DFT results

| compound | space group | system | method | remark | result |
|---|---|---|---|---|---|
| LaY4Al5 | P4/mmm | (110) surface, 10.2 Å film | HSE03+SOC | doubtful: it includes the strain energy of another functional's geometry | surface energy σ 1.07 J m-2 |
| LaNi2Ga5 | Immm | - | r2SCAN+rVV10 | - | volume per atom 16.6 A^3/atom |
| CoSn2 | I4/mcm | Na on the Co site, substituted fraction x = 1/8 | HSE06 hybrid DFT | - | ΔE_sub 1.01 eV |
| Ti6CO2 | Pnnm | (001) surface, t_film = 4.4 Å | HISS | - | mean density of states in a window of roughly ±0.2 eV centred on E_F 0.493 states/eV per atom |
| KSb4F13 | I-4 | neutral Sb vacancy, 36-atom cell | DFT-LDA | - | net spin magnetization integrated over the cell 1 μ_B; largest local spin magnetic moment μ_spin 0.588 μ_B |
| IrAuSn4 | P4/mmm | (101) surface, t_film = 11.3 Å | GGA-PBEsol | - | surface energy σ 0.61 J m-2 |
| B20 PtAl | P213 | Mg on the Al site, doped with 25% magnesium | r2SCAN+SOC | - | mean density of states in a window of roughly ±0.4 eV centred on E_F 0.350 states/eV per atom |
| SrCoSeO6 | P312 | - | PBEsol+DMFT | - | maximum long-time d-shell magnetic moment in the paramagnetic phase 0.980 μ_B; largest instantaneous d-electron local moment 1.539 μ_B |